At the r2SCAN level, monoclinic Na3NpV2S6 (C2/m, No. 12) shows a hole effective mass m_h* at 7° from [100] of 2.1 mₑ, a m* of holes at 7° from the normal to (001) of 3.5 mₑ and a hole effective mass along b of 44 mₑ.
According to r2SCAN+rVV10, beta-NaOH·4H2O has an effective mass of holes in the c direction of 14 mₑ and an effective hole mass parallel to a of 14 mₑ.
At the r2SCAN level, monoclinic ordered Na0.5Li0.5GaSi2O6 (C2, No. 5) shows a hole effective mass along b of 2.6 mₑ, a hole effective mass m_h* at 2° from [001] of 3.0 mₑ and a hole effective mass at 2 degrees from the direction perpendicular to the bc plane of 14 mₑ.
At the r2SCAN+rVV10 level, tetragonal ordered Rb0.5Na0.5TlCl4 (I-4, No. 82) shows a m_h (∥ ab) of 4.6 mₑ and an effective mass of holes in the c direction of 50 mₑ.
At the r2SCAN+rVV10 level, monoclinic Sr3Ge2As4 (P21/c, No. 14) shows a hole effective mass along b of 0.60 mₑ, a hole effective mass at 17 degrees from the direction perpendicular to the bc plane of 0.62 mₑ and a hole effective mass m_h* at 17° from [001] of 1.3 mₑ.
According to r2SCAN+rVV10, triclinic As2Te2S (P-1, No. 2) has a hole mass along an axis tilted 9° from [1−10] of 0.39 mₑ, a hole mass along an axis tilted 17° from [110] of 0.89 mₑ and a m* of holes at 10° from the normal to (001) of 3.7 mₑ.
According to r2SCAN+U+rVV10, tetragonal Tl2MnCrBr6 (I4/m, No. 87) has a m_h (∥ ab) of 9.7 mₑ and an effective mass of holes in the c direction of 0.84 mₑ.
At the r2SCAN+rVV10 level, monoclinic C5H5NO3S (P21/c, No. 14) shows an effective hole mass parallel to a of 4.3 mₑ.
According to r2SCAN+rVV10, trigonal Cs2RbBi2Br9 (P321, No. 150) has a m_h (∥ ab) of 2.5 mₑ and an effective mass of holes in the c direction of 0.75 mₑ.
At the r2SCAN+rVV10 level, triclinic C7H15BF3N3O3S (P-1, No. 2) shows a hole mass along an axis tilted 9° from [1−1−1] of 9.2 mₑ, a hole mass along an axis tilted 10° from [101] of 26 mₑ and a hole mass along an axis tilted 16° from [110] of 39 mₑ.
According to r2SCAN+rVV10, triclinic C40H28N2NiO6 (P-1, No. 2) has a hole mass along an axis tilted 10° from [111] of 1.4 mₑ, a hole mass along an axis tilted 7° from [1−11] of 5.2 mₑ and a hole mass along an axis tilted 15° from [10−1] of 41 mₑ.
At the r2SCAN level, Ba2SrZr2O7 (I4/mmm) shows a m_h (∥ ab) of 4.0 mₑ and an effective mass of holes in the c direction of 3.6 mₑ.
According to r2SCAN, HfO2 (Pbca) has an effective hole mass parallel to a of 1.6 mₑ, a hole effective mass along b of 2.6 mₑ and an effective mass of holes in the c direction of 28 mₑ.
At the r2SCAN+rVV10 level, trigonal Bi3TeBr7 (P3m1, No. 156) shows a m_h (∥ ab) of 2.5 mₑ and an effective mass of holes in the c direction of 4.2 mₑ.
According to r2SCAN+rVV10, tetragonal Cs2CaCdP2 (P-4m2, No. 115) has a m_h (∥ ab) of 1.4 mₑ and an effective mass of holes in the c direction of 5.5 mₑ.
At the r2SCAN+U+rVV10 level, monoclinic CoOF3 (C2/m, No. 12) shows a hole effective mass along b of 4.7 mₑ.
At the r2SCAN+rVV10 level, monoclinic CsAsCl6 (C2/c, No. 15) shows a hole mass along an axis tilted 17° from [101] of 2.1 mₑ, a hole mass along an axis tilted 18° from [10−1] of 5.8 mₑ and a hole effective mass along b of 9.5 mₑ.
At the r2SCAN level, Li7AuN2 (Cmmm) shows an effective mass of holes in the c direction of 0.16 mₑ, an effective hole mass parallel to a of 0.68 mₑ and a hole effective mass along b of 0.84 mₑ.
According to r2SCAN, KNaSeO3 (P-3m1) has a m_h (∥ ab) of 25 mₑ and an effective mass of holes in the c direction of 2.6 mₑ.
At the r2SCAN+rVV10 level, C13H13CuKN2O3S (P-1) shows a hole mass along an axis tilted 24° from [1−10] of 7.0 mₑ, a hole mass along an axis tilted 9° from [01−1] of 24 mₑ and a hole mass along an axis tilted 13° from [111] of 47 mₑ.
According to r2SCAN+U, orthorhombic Mn2O(PO4) (Pnma, No. 62) has an effective hole mass parallel to a of 2.0 mₑ and a hole effective mass along b of 2.5 mₑ.
According to r2SCAN, K3Sb7O9S3 (P63) has a m_h (∥ ab) of 13 mₑ and an effective mass of holes in the c direction of 2.4 mₑ.
At the r2SCAN level, hexagonal Pb5Ge3O11 (P-6, No. 174) shows a m_h (∥ ab) of 10 mₑ.
At the r2SCAN level, monoclinic Rb2Li2CeO4 (C2/m, No. 12) shows a hole effective mass perpendicular to the bc plane of 3.1 mₑ, a hole effective mass along b of 9.1 mₑ and an effective mass of holes in the c direction of 14 mₑ.